{"compound": "HfO2/SiO2 gate stack on Si(110)", "system": "O atom (bonded to 2 Si at 1.62 Å with an angle of 126°; 2.5 Å from the defect's centre; 2.5 Å into the amorphous SiO2 from the Si/SiO2 interface at the channel's upper face) at an O vacancy (charge 0; 2.5 Å into the amorphous SiO2 from the Si/SiO2 interface at the channel's upper face) in a stack", "method": "hybrid DFT (HSE06)", "remark": "one small model of the interface", "ground-state intrinsic atomic orbital charge q_IAO of O [e]": -0.92}